Within HSE06, a neutral aluminum vacancy (site 1 of 6) in Ru3NiAl6 intermetallic (space group Amm2) (calculated in a cell of 30 atoms) (remark: doubtful: the average over energy may be far from the value at the Fermi level itself, and can even change the other way) is found to have an electronic density of states near the Fermi level (within about 0.4 eV) of 0.219 states/eV per atom. Within PBEsol, an aluminum substitutional on gallium in InGaAsSb (space group Pmn21) (substitution level 1/8) is found to have a calculated E_gap (HOMO-LUMO) of 0.000 eV. A gallium substitutional on zinc (site 1 of 3) in mercury zinc selenide (Hg2Zn3Se5) (space group Cm) (substitution level 1/9) was studied in PBEsol, where its calculated E_gap (HOMO-LUMO) equals 0.000 eV. hexagonal lithium antimonide was studied in HSE06, where its calculated band gap E_g equals 0.89 eV. As measured, Li3Sb (P63/mmc) has a band gap of 1.0 eV (hexagonal, n-type).